Computed values

At the HSE06 level, the Mg_Zn defect (8-fold site) in Ru9Zn7Sb8 (#225) (1 out of 7) shows an average DOS within approximately ±0.4 eV of the Fermi level of 0.538 states/eV per atom. At the r²SCAN level, delafossite PdCoO2 (R-3m) shows an average DOS within approximately ±0.4 eV of the Fermi level of 0.180 states/eV per atom.